compound & case & functional & remark & initial-state Bader charge of Co (no core hole) [e] & Bader charge of Co with the core hole (hole charge included) [e] & ground-state local spin moment of Co [Bohr magnetons] & site-resolved Co spin moment after core-hole creation [Bohr magnetons] \\
\hline
clean Co(0001) & surface Co atom (bonded to 9 Co, and to As of the adsorbate; 0.1 Å above the adsorbate-free surface's top heavy atom) beside intact adsorbed AsH3, adsorbate coverage of 1.19 per nm² & r2SCAN on r2SCAN+rVV10 geometries & at best metastable, as a reacted form is lower & -0.09 & -0.14 & 1.54 & 0.40 \\